Calculated properties

formula; space group; functional; remark; highest phonon wavenumber at q = 0 (without LO–TO splitting) [cm⁻¹]
MnO6Sc2Zr; R3, rhombohedral; rigid-ion Morse (force field); without LO-TO splitting; 775